First-principles data

* fergusonite lanthanum niobate (space group C2/c), substitutional calcium impurity at the lanthanum site, 1 in 4: PBEsol substitution energy 3.95 eV
* phosphonium bromide (space group P4/nmm), isolated sheet, 1 layer: TASK computed band gap 5.75 eV
* SnPd₆Te₂ (space group P-62m), (10-10) surface plane, 19.3 Å film: PBEsol mean distance to the nearest neighbour 2.667 Å, distance between the film's outermost nuclei 17.37 Å, shortest distance between two atoms 2.584 Å
* CoAuNa₄O₅ (space group Cmcm), neutral oxygen vacancy (3-fold site), 44-atom cell: r2SCAN computed widest gap near the Fermi level 1.087 eV, computed gap between filled and empty levels 0.179 eV
* KFrCl₂ (space group R-3m), substitutional barium impurity at the potassium site, 1 in 7: r2SCAN lattice constant a 4.732 Å, lattice constant c 23.65 Å, mean distance from the doped site to its 6 nearest neighbours 3.193 Å, change in volume per atom 0.877 %
* CoFeTi₂Sb₂ (space group I-42d), neutral interstitial carbon atom, 24-atom cell, from the pure elements: r2SCAN formation energy 2.45 eV
* YNaRbCsCl₆ (space group F-43m): SevenNet-0 (machine-learned potential) shear modulus (Hill average) 8.47 GPa, Young's modulus (Hill average) 22.05 GPa, highest zone-centre vibration of the computed cell 273.2 cm⁻¹, Poisson's ratio (Hill average) 0.301, longitudinal speed of sound in a polycrystal 3.252 km/s, transverse speed of sound in a polycrystal 1.735 km/s
* InGaAlAs3 (space group P3m1): PBEsol volume 24.6 Å³ per atom
* Ti4C2SSe (space group P-6m2), (11-20) surface, 8.0 Å film: PBEsol surface energy 2.36 J/m²
* KCN6O2 (space group P-1), (010) surface, 12.1 Å film: r2SCAN ionization potential 6.63 eV
* RuVMoZr₃Si₃ (space group Pm): rSCAN net magnetic moment 0.28 μB per atom
* CuSrTeF (space group P4/nmm), substitutional antimony impurity at the tellurium site, 1 in 8: PBEsol+D3(BJ) (remark: doubtful) net spin moment of the cell 0.003 μB, largest spin moment on one atom 0.000 μB
* 21R-silicon carbide: HSE06 formation energy -0.31 eV per atom [experiment: SiC (phase not stated): formation enthalpy -65.3 kJ/mol (298 K, marked uncertain)]
* VCu₂AgSe₄ (space group P-42m), neutral silver vacancy, 32-atom cell, from the pure elements: SevenNet-0 (machine-learned potential) formation energy 0.22 eV
* rubidium metaphosphate (space group P2₁/c), substitutional cesium impurity at the rubidium site, 1 in 8: r2SCAN substitution energy 0.03 eV
* wurtzite cadmium selenide (space group P6₃mc), substitutional calcium impurity at the cadmium site, 1 in 18: HSE06 computed widest gap near the Fermi level 1.684 eV, computed gap between filled and empty levels 1.684 eV [experiment: undoped CdSe (hexagonal, P63mc): band gap 1.75 eV]
* PtCo₄Ir (space group P-3m1): PBEsol density of states within about 0.2 eV of the Fermi level 1.083 states/eV per atom, spin polarisation near the Fermi level -35.34 %, largest spin moment on one atom 1.811 μB
* PtTa, film with its surfaces parallel to the (110) planes, about 9 Å thick ({11-22} on the underlying hexagonal axes): PBEsol lattice constant a 4.947 Å, lattice constant b 14.10 Å, mean distance to the nearest neighbour 2.665 Å, height between the outermost atoms 8.070 Å
* Al₃GaP₂Sb₂ (space group Cm), (010) surface plane, 6.2 Å film: AM05 (remark: doubtful: it includes the strain energy of another functional's geometry) surface energy 0.70 J/m²
* 6H-Ta₂Ba₄O₉ (space group P6₃/m), substitutional phosphorus impurity at the oxygen site (4-fold site), 1 in 18: HSE06 lattice constant a 6.084 Å, lattice constant c 16.88 Å, mean distance from the doped site to its nearest neighbour 2.519 Å, change in volume per atom 2.187 %
* perovskite zinc metagermanate (space group Pnma), substitutional magnesium impurity at the zinc site, 1 in 8: HSE06 lattice constant a 5.076 Å, lattice constant b 7.295 Å, lattice constant c 4.985 Å, mean distance from the doped site to its 4 nearest neighbours 2.071 Å, change in volume per atom -0.149 %
* Cd₇Se₅Te₂ (space group I-4m2), neutral selenium vacancy (site 3 of 3), 28-atom cell, from the pure elements: PBEsol formation energy 2.40 eV
* Sr₂TeH₂ (space group I4/mmm), (100) surface plane, 12.3 Å film: r²SCAN+D3(BJ)-ATM+SOC (remark: doubtful: it includes the strain energy of another functional's geometry) surface energy 1.00 J/m²
* AlGa₃In₃Sb₇ (space group Cm), neutral interstitial hydrogen atom, 42-atom cell: r2SCAN computed gap between filled and empty levels 0.000 eV
* Fe₃Ta₂La (space group P4/mmm): PET-OMat-S (machine-learned potential) shear modulus (Hill average) 40.24 GPa, Young's modulus (Hill average) 110.6 GPa, elastic constant C11 265.0 GPa, elastic constant C12 104.8 GPa, elastic constant C13 77.02 GPa, elastic constant C33 269.4 GPa
* PtPdGe (space group P3m1), (11-20) surface plane, 4.1 Å film: SevenNet-l3i5 (machine-learned potential) surface energy 1.11 J/m²
* CaLiAs (space group Pnma): HSE06 volume 20.5 Å³ per atom
* ordered InSe₀.₅S₀.₅ (space group P6₃mc), isolated sheet, 1 layer: HSE06+D3 cleavage energy 0.19 J/m²
* In₈Ag₃Au (space group Pm-3m), (111) surface plane, 11.4 Å film: PBEsol computed band gap 0.00 eV
* Hf₂Ca₂Ge₂O₉Cl (space group P1), close pair: r²SCAN+D3(BJ)+SOC (remark: doubtful: it includes the strain energy of another functional's geometry) interaction energy of the pair (negative for attraction) -3.370 eV
* ZrO2 (space group C2/m), (010) surface, 11.8 Å film: r²SCAN+D3(BJ)-ATM electron affinity 2.41 eV [experiment: ZrO2 (phase not stated): electron affinity 2.07 eV]
* Pd₂Pt₅Nb (space group I4/mmm), neutral platinum vacancy (next to 4 Nb and 8 Pt), 32-atom cell: r²SCAN+SOC density of states within about 0.4 eV of the Fermi level 0.738 states/eV per atom